DFT results

crystal, case, functional, remark, result
bare monoclinic HfO2(-111), "Al atom (bonded to 3 C, and to O of the surface) of intact adsorbed AlMe3, coverage 0.76 per nm²", r²SCAN ΔSCF on r²SCAN+rVV10 geometries, "its lab check passed, but had no case like this; its calibration, in a metal, may not carry over", "Al 2p3/2 binding energy (referenced to the vacuum level of the adsorbate-free surface, calibrated to one measured line) 77.51 eV"
"Si0.5Ge0.5(100), with OH on each dimer's Si and H on its Ge, on alternate sides of the row", "Al atom (in C5H13AlO; bonded to 2 C and O, and to O of the surface) of reacted AlMe2(OiPr) (turned into C5H14AlO2 (with OH from the slab, on Si)), coverage 0.82 per nm²", PBEsol ΔSCF on r²SCAN+rVV10 geometries, "its lab check passed, but had no case like this; one random arrangement of the alloy; its calibration, in a metal, may not carry over; other products may be lower", "Al 2p3/2 binding energy (referenced to the vacuum level of the adsorbate-free surface, calibrated to one measured line) 77.53 eV"
Br–Si(100)(2×1) with one Si–Br bond per dimer atom, "Al atom (in CH3AlCl; bonded to C and Cl, and to Br of the surface) of reacted AlMe2Cl (split into CH3AlBrCl (with Br from the slab, with no bond to the surface) and CH3 (on Si)), coverage 0.85 per nm²", r²SCAN ΔSCF on r²SCAN+rVV10 geometries, "its lab check passed, but had no case like this; its calibration, in a metal, may not carry over; other products may be lower", "Al 2p3/2 binding energy (referenced to the vacuum level of the adsorbate-free surface, calibrated to one measured line) 79.56 eV"
bare AlN (10-10) substrate, "surface Al atom (bonded to H and 3 N; 0.1 Å above the adsorbate-free surface's top heavy atom; one of 2 alike) beside reacted trisilylamine (split into H7NSi3 (on N) and 2 × H (on Al)), coverage 1.08 per nm²", r²SCAN ΔSCF on r²SCAN+rVV10 geometries, "its lab check passed, but had no case like this; its calibration, in a metal, may not carry over; other products may be lower", "Al 2p3/2 binding energy (referenced to the vacuum level of the adsorbate-free surface, calibrated to one measured line) 77.90 eV"
clean (0001) face of Al2O3 in the alpha phase, "surface Al atom (bonded to 3 O, and to C of the adsorbate; 0.4 Å above the adsorbate-free surface's top heavy atom) beside intact adsorbed AlMeCl2, coverage 0.73 per nm²", r²SCAN ΔSCF on r²SCAN+rVV10 geometries, "its lab check passed, but had no case like this; its calibration, in a metal, may not carry over", "Al 2p3/2 binding energy (referenced to the vacuum level of the adsorbate-free surface, calibrated to one measured line) 79.06 eV"
clean Al(111), "surface Al atom (bonded to H and 6 Al; 0.3 Å above the adsorbate-free surface's top heavy atom) beside the adsorbed product of the step H2 → H* + H* (H2 dissociates at a bond to H), coverage 0.91 per nm²", PBEsol ΔSCF on r²SCAN+rVV10 geometries, "its lab check passed, but had no case like this; the product may have lower forms", "Al 2p3/2 BE (vs. E_F, one-point calibration to experiment) 72.63 eV; ΔBE(Al 2p3/2) vs. the substrate peak -0.01 eV"
"germanium (100) surface (2×1) whose dimers each carry one hydrogen atom and one SH group, with all the groups on the same side of the row", "Al atom (in C2H6Al; bonded to 2 C, and to 2 S of the surface) of the adsorbed product of the step S-H* + AlMe3 → S-AlMe2* + CH4, coverage 0.78 per nm²", PBEsol ΔSCF on r²SCAN+rVV10 geometries, "its lab check passed, but had no case like this; its calibration, in a metal, may not carry over; the product may have lower forms", "Al 2p3/2 binding energy (referenced to the vacuum level of the adsorbate-free surface, calibrated to one measured line) 77.69 eV"